{"formula": "the gas-phase ligand exchange RhCl3 + Si2H6 → RhHCl2 + SiH3SiH2Cl", "xc": "r2SCAN-D4//ωB97X-D3(BJ)", "remark": "not checked against measurements; a ground state's spin is unsure", "reaction enthalpy at 298 K [kJ/mol]": -107.5}
{"formula": "gas-phase reaction AsH2(OMe) → AsH3 + HCHO", "xc": "r2SCAN-D4//PBE0-D3(BJ)", "remark": "not checked against measurements", "reaction enthalpy at 298 K [kJ/mol]": 67.5}